According to HISS, Cu2Sc2Ba3O5S2 (space group I4/mmm) has a softest optical mode frequency at q = 0 (negative if unstable) of 61.89 cm-1.
According to PET-OMat-S (machine-learned potential), BeMgCd4S2Se4 (space group Cm) has a modulus of rigidity (Hill average) of 18.18 GPa, a Hill-averaged Young's modulus of 48.63 GPa, a highest Γ-point phonon frequency of the simulation cell of 517.4 cm-1, an E_mix (ref. Cd2BeSSe2 and Cd2MgSSe2, both P3m1) of -1.407 meV per atom, a Poisson's ratio ν_H in the Hill approximation of 0.337 and a v_L (polycrystal) of 4.002 km/s.
At the PET-MAD-S 1.6+D3(BJ) (machine-learned potential) level, InGaI6 (space group C2) shows a volume per atom of 36.8 Å³/atom.
At the r2SCAN+SOC level, ZnSiAsP (space group I212121) shows a calculated band-gap energy of 1.37 eV.
According to PBEsol on HSE06 bands with spin–orbit coupling, MgCa2S3 (space group P-3m1) has a μ_n (directional avg., T = 300 K) of 70.51 cm² V⁻¹ s⁻¹, a 300 K electron mobility parallel to the basal plane of 72.09 cm² V⁻¹ s⁻¹ and a μ_e,∥c (300 K) of 67.34 cm² V⁻¹ s⁻¹.
According to r2SCAN, Sn2Ag (space group Fm-3m) has an E_f of 0.13 eV/atom.
At the PBEsol level, Li2BaSiTe3Se (space group Cm) shows an average electron effective mass of 0.34 m0.
According to PBEsol, Ba2Sb2O7 (space group C2/m) (remark: doubtful) has a hole effective mass (harmonic mean over directions) of 1.850 m0.
According to PBEsol, Sr2SiF8 (space group C2/m) has an average electron effective mass of 0.56 m0.
According to LDA, HgZnBe2S4 (space group P-42m) (+1% biaxial strain in the (001) plane) has an energy difference ΔE with respect to the unstrained lattice of 1.025 meV per atom and an avg. in-plane stress (+ = tension) of 1.042 GPa.
At the LDA level, Ta2Si (space group P-3m1) (-3% biaxial strain in the (10-10) plane) shows a near-Fermi-level density of states (DOS, window half-width ≈ 0.2 eV) of 0.430 states/eV per atom, a ⟨v_F⟩ of 5.175 10⁵ m/s, an energy difference ΔE with respect to the unstrained lattice of 16.28 meV per atom and an avg. in-plane stress (+ = tension) of -5.505 GPa.
According to rSCAN, Al4P3As (space group P-4m2) (+2% biaxial strain in the (001) plane) has a volume per atom of 21.5 Å³/atom.
At the HSE06 level, AlCuRu (space group P4/nmm) shows an E_f of -0.35 eV/atom.
According to r2SCAN, Zn5S2SeTe2 (space group Cm) has a volume per atom of 23.5 Å³/atom.
According to MACE-MPA-0+D3(BJ) (machine-learned potential), PH4Br (space group P4/nmm) (+4.5% shear strain between [100] and [001]) (remark: without LO-TO splitting) has a highest Γ-point phonon frequency of 2324 cm-1.
According to r2SCAN, Pt2TaMg (space group P4/mmm) has a calculated band-gap energy of 0.00 eV.
According to PET-OMat-S (machine-learned potential), Al3CuAuNiZr3 (space group P-6) has a volume per atom of 17.2 Å³/atom.
At the PBEsol level, NbTa5C6 (space group P-62m) shows a compression modulus of 278 GPa.
At the HSE06 level, InAl2P3 (space group I-4m2) (+3% uniaxial strain along [001], other dimensions held) shows a calculated minimum direct energy gap of 2.588 eV.
At the HSE06 level, Al8P7As (space group F-43m) shows a calculated minimum direct energy gap of 2.124 eV.
According to PBEsol, SrAuSi3 (space group I4mm) has a near-Fermi-level density of states (DOS, window half-width ≈ 0.2 eV) of 0.250 states/eV per atom, an unscreened plasma energy averaged over polarisation directions of 5.049 eV, a basal-plane Drude plasma energy ħω_p of 5.902 eV, a direction-averaged resistivity scaling figure of merit (ρ_0λ) of 18.35 10⁻¹⁶ Ω m², a (ρλ)_ab of 13.83 10⁻¹⁶ Ω m² and a ρ × λ parallel to the c axis of 52.97 10⁻¹⁶ Ω m².
According to B1WC, β-MoSi2 (-2.4% biaxial strain in the (10-10) plane) has a calculated band-gap energy of 0.64 eV.
At the LDA level, Sn3SeS5 (space group R3) shows a volume per atom of 22.0 Å³/atom.
At the PET-OMAD-S+D3(BJ) (machine-learned potential) level, BaPb2V6O18 (space group C2) (+1.5% shear strain between [001] and [010]) shows a softest optical mode frequency at q = 0 (negative if unstable) of 35.09 cm-1.